La3Ag (P4/mmm) | r²SCAN | energy of formation: -0.12 eV per atom
rhombohedral Ni4Co (R-3m) | r²SCAN (remark: metallic, and in good metals electrons carry most of the heat) | bulk over shear modulus: 2.09 | longitudinal sound speed: 6.26 km/s | transverse sound speed: 3.38 km/s | mean sound speed: 3.78 km/s | Debye temperature: 512 K | minimum lattice thermal conductivity: 1.5 W/(m K)
cubic AlCuNi2 (Fm-3m) | r²SCAN | electrons per atom (filled shells, Ni 3d): 9.0 | band centre from the Fermi level (filled shells, Ni 3d): -2.09 eV | electrons per atom (filled shells, Cu 3d): 9.7 | band centre from the Fermi level (filled shells, Cu 3d): -3.19 eV | electrons per atom (filled shells, Al 3p): 2.6 | band centre from the Fermi level (filled shells, Al 3p): -4.15 eV
Ba2RhPdIn6 (Immm) | r²SCAN | plasma frequency: 2.63 eV | rms Fermi velocity: 4.69 ×10⁵ m/s | resistivity times mean free path: 34.8 ×10⁻¹⁶ Ω m² | lowest plasma frequency: 2.57 eV | highest plasma frequency: 2.68 eV | resistivity times mean free path along best axis: 33.1 ×10⁻¹⁶ Ω m²
KCu2VBr8 (P-1) | r2SCAN+rVV10 | volume: 28.1 Å³ per atom
tetragonal Mg4La (I4/m) | r²SCAN | interband ε2 (0.5 eV): 57 | interband ε2 (0.75 eV): 67 | interband ε2 (1 eV): 61 | interband ε2 (1.25 eV): 35 | interband ε2 (1.5 eV): 31 | interband ε2 (2 eV): 23
monoclinic IrAg2Sr2O6 (C2/m) | r²SCAN | electron mass (at 20° from c): 6.9 m_e | electron mass (along b): 8.2 m_e | electron mass (at 20° from the normal to the bc plane): 8.4 m_e
Cs5AuI4 (I4/m) | r2SCAN+rVV10 shifted to the HSE06 gap | onset of direct absorption at 1 per μm: 4.14 eV | computed onset above band gap: 0.04 eV | onset of direct absorption at 10 per μm: 4.14 eV | direct absorption at 589 nm: 0.00 per μm | efficiency of an ideal solar cell 0.5 μm thick by direct absorption: 0.0 %